Computed values

Compound, Space group, Case, Method, Remark, Isotropic ²⁹Si hyperfine parameter A_iso [MHz], b(²⁹Si) (A∥ = a + 2b) [MHz]
3C-SiC, F-43m, "Al on Si's site next to a vacancy of C, 3C polytype, charge 0, spin 1/2, about Cs symmetry, nucleus: Si with 4 C at 1.88 to 1.90 Å, 3.04 Å from the atom with the most spin", PBEsol on HSE06 geometries, another electronic state than HSE06's; the isotropic part lacks core polarization, -1.99, -0.94
diamond cubic Si, Fd-3m, "C on Si's site next to In on Si's site, charge 0, spin 1/2, about Cs symmetry, nucleus: Si with 4 Si at 2.34 to 2.36 Å, 3.77 Å from the atom with the most spin, mean of 2 alike", r2SCAN on HSE06 geometries, the cell is far too small for this state; the isotropic part lacks core polarization, -4.02, -2.12
corundum (Al₂O₃), -, "Si–Mg complex (SiAl–MgAl), charge +1, spin 1/2, about C1 symmetry, nucleus: Si with 6 O at 1.76 to 1.89 Å, part of the defect, 5.56 Å from the atom with the most spin", HSE06, the isotropic part lacks core polarization, 0.04, -0.08
beta-Si₃N₄, -, "Ti–B complex (TiSi–BSi), charge 0, spin 1/2, about Cs symmetry, nucleus: Si with 4 N at 1.73 to 1.74 Å, 3.36 Å from the atom with the most spin, mean of 2 alike", HSE06, the isotropic part lacks core polarization, 3.76, -0.45